DFT results

K4SiGeP4 (space group I222) (+2% uniaxial strain along [001]) was studied in r2SCAN meta-GGA, where its longest Ge–X distance (X = first-shell neighbor) equals 2.349 Å and its average lateral strain equals -0.408 %.

Pd3Cu2Ge (space group Cmmm) (-1% uniaxial strain along [010]) was studied in r2SCAN meta-GGA, where its longest Ge–X distance (X = first-shell neighbor) equals 2.863 Å and its average lateral strain equals 0.402 %.

Ti4Ta4SiGe3 (space group #38) ((100) biaxial strain, ε = -1.2%) was studied in GGA-PBEsol, where its longest Ge–X distance (X = first-shell neighbor) equals 2.744 Å and its lattice strain Δd/d_0 of the (100) planes equals 0.533 %.

Within r2SCAN meta-GGA, Ge2Sn4SiC (space group #38) (under uniaxial strain of +0.8% in the [100] direction) is found to have a longest Ge–X distance (X = first-shell neighbor) of 2.071 Å and an average lateral strain of -0.194 %.

Cs4SiGeS6 (space group #8) (pressure: 8 GPa) was studied in HSE06 hybrid DFT, where its longest Ge–X distance (X = first-shell neighbor) equals 2.264 Å and its ΔV/V_0 equals -24.90 %.

ordered ScSi0.5Ge0.5 (space group #38) was studied in r2SCAN meta-GGA, where its longest Ge–X distance (X = first-shell neighbor) equals 2.987 Å.

Within r2SCAN meta-GGA, Sn2Si3Ge3 (space group Pm) (+2% uniaxial strain along [001]) is found to have a longest Ge–X distance (X = first-shell neighbor) of 2.666 Å and an average lateral strain of -0.358 %.

Ge4Sn2S4TeSe (space group Cm) (-1.5% biaxial strain in the (001) plane) was studied in GGA-PBEsol, where its longest Ge–X distance (X = first-shell neighbor) equals 2.927 Å and its lattice strain Δd/d_0 of the (001) planes equals 0.578 %.

Within r2SCAN meta-GGA, Ba2CuNiGe6 (space group #38) (pressure: 2 GPa) is found to have a longest Ge–X distance (X = first-shell neighbor) of 2.724 Å and a ΔV/V_0 of -2.664 %.

CrB-type YGe (space group Cmcm) was studied in r2SCAN meta-GGA, where its longest Ge–X distance (X = first-shell neighbor) equals 3.212 Å.

Within HSE06 hybrid DFT, Cd4SnGeO8 (space group C2/m) (+1.5% biaxial strain in the (010) plane) is found to have a longest Ge–X distance (X = first-shell neighbor) of 2.015 Å and a lattice strain Δd/d_0 of the (010) planes of -1.645 %.

Within r2SCAN meta-GGA, SnGeO4 (space group Cmmm) (-1.5% biaxial strain in the (001) plane) is found to have a longest Ge–X distance (X = first-shell neighbor) of 1.945 Å and a lattice strain Δd/d_0 of the (001) planes of 1.097 %.

AuGeAs2 (space group C2/m) (at 20 GPa) was studied in r2SCAN meta-GGA, where its longest Ge–X distance (X = first-shell neighbor) equals 2.591 Å and its ΔV/V_0 equals -16.53 %.

CuAgGeS2Te (space group Cm) (+3% biaxial strain in the (010) plane) was studied in r2SCAN meta-GGA, where its longest Ge–X distance (X = first-shell neighbor) equals 2.266 Å and its lattice strain Δd/d_0 of the (010) planes equals -2.112 %.

Within rVV10, CaGe3S4 (space group #6) ((010) biaxial strain, ε = +2.4%) is found to have a longest Ge–X distance (X = first-shell neighbor) of 3.198 Å and a lattice strain Δd/d_0 of the (010) planes of -1.330 %.

ordered Sn0.125Ge0.625Si0.25 (space group #35) was studied in r2SCAN meta-GGA, where its longest Ge–X distance (X = first-shell neighbor) equals 2.580 Å.

GeSi2 (space group #74) (pressure: 6 GPa) was studied in r2SCAN meta-GGA, where its longest Ge–X distance (X = first-shell neighbor) equals 2.387 Å and its ΔV/V_0 equals -5.741 %.

Within r2SCAN meta-GGA, CaZrGeO5 (space group #15) ((001) biaxial strain, ε = -1.6%) is found to have a longest Ge–X distance (X = first-shell neighbor) of 1.750 Å and a lattice strain Δd/d_0 of the (001) planes of 1.251 %.

Within r2SCAN meta-GGA, ordered Sn0.125Ge0.25Si0.625 (space group #25) is found to have a longest Ge–X distance (X = first-shell neighbor) of 2.420 Å.

Within r2SCAN meta-GGA, BiSbGeO5 (space group Cm) (+2.4% uniaxial strain along [001]) is found to have a longest Ge–X distance (X = first-shell neighbor) of 1.797 Å and an average lateral strain of -0.380 %.

Cs2GeP2 (space group Ibam) (-2.4% biaxial strain in the (100) plane) was studied in HSE06 hybrid DFT, where its longest Ge–X distance (X = first-shell neighbor) equals 2.346 Å and its lattice strain Δd/d_0 of the (100) planes equals 2.101 %.

Pb2Ge3C (space group Cm) (at 2 GPa) was studied in r2SCAN meta-GGA, where its longest Ge–X distance (X = first-shell neighbor) equals 2.723 Å and its ΔV/V_0 equals -3.036 %.

ordered Si0.5Ge0.5 (space group #4) (under uniaxial strain of -3% in the [100] direction) was studied in r2SCAN meta-GGA, where its longest Ge–X distance (X = first-shell neighbor) equals 2.468 Å and its average lateral strain equals 0.542 %.

Ru5Ge (space group #10) (under uniaxial strain of +2% in the [010] direction) was studied in r2SCAN meta-GGA, where its longest Ge–X distance (X = first-shell neighbor) equals 2.756 Å and its average lateral strain equals -0.690 %.

Within r2SCAN meta-GGA, SrCaIr4Ge4 (space group #65) ((001) biaxial strain, ε = +1.5%) is found to have a longest Ge–X distance (X = first-shell neighbor) of 2.804 Å and a lattice strain Δd/d_0 of the (001) planes of -0.667 %.

ZrGeO4 (space group #65) ((010) biaxial strain, ε = +1.6%) was studied in HSE06 hybrid DFT, where its longest Ge–X distance (X = first-shell neighbor) equals 1.969 Å and its lattice strain Δd/d_0 of the (010) planes equals -0.313 %.

Within r2SCAN meta-GGA, SnGe3C2 (space group Cm) (at 4 GPa) is found to have a longest Ge–X distance (X = first-shell neighbor) of 2.038 Å and a ΔV/V_0 of -3.662 %.

SnGe3O4 (space group P1) (+0.75% biaxial strain in the (001) plane) was studied in r2SCAN+rVV10, where its longest Ge–X distance (X = first-shell neighbor) equals 1.954 Å and its lattice strain Δd/d_0 of the (001) planes equals -0.449 %.

Within HSE06 hybrid DFT, triclinic CaGe2O5 ((100) biaxial strain, ε = -2%) is found to have a longest Ge–X distance (X = first-shell neighbor) of 1.984 Å and a lattice strain Δd/d_0 of the (100) planes of 1.188 %.

Sn2Ge3S2Te3 (space group #8) (under uniaxial strain of -1% in the [100] direction) was studied in HSE06 hybrid DFT (remark: doubtful: two programs disagree under PBEsol), where its longest Ge–X distance (X = first-shell neighbor) equals 3.282 Å.

HfZrTi2Ta4Ge4 (space group #38) (pressure: 16 GPa) was studied in r2SCAN meta-GGA, where its longest Ge–X distance (X = first-shell neighbor) equals 2.731 Å and its ΔV/V_0 equals -8.160 %.

Within r2SCAN+rVV10, Ge3O4 (space group #14) (under uniaxial strain of +0.75% in the [001] direction) is found to have a longest Ge–X distance (X = first-shell neighbor) of 1.931 Å and an average lateral strain of -0.294 %.